Task: estimate the HSE06 hybrid DFT result for a Zn_Ga-V_P pair in zinc-blende gallium(III) phosphide (charge +1, spin 1/2, about C3v symmetry, nucleus: P with 4 Ga at 2.32 to 2.39 Å, 2.32 Å from the atom with the most spin, mean of 3 alike) (remark: this charge is never the stable one; the isotropic part lacks core polarization).
Answer: eigenvalue of A(³¹P) closest to zero 0.67 MHz, ³¹P hyperfine parameter Ayy (principal value of intermediate magnitude) 2.46 MHz and ³¹P principal hyperfine coupling constant (largest in magnitude) 23.9 MHz